Computed values

## Sc3MoO6 [R-3]
Boltzmann equation in r2SCAN+U results
remark: without scattering by spins
ratio of maximum to minimum directional lattice thermal conductivity at 300 K from the Boltzmann transport equation with r2SCAN+U: 1.05
smallest principal value of the lattice thermal conductivity tensor at 300 K from the Boltzmann transport equation with r²SCAN+U: 12.33 W/(m·K)
average κ_lat (r2SCAN+U, 300 K): 12.5 W/(m·K)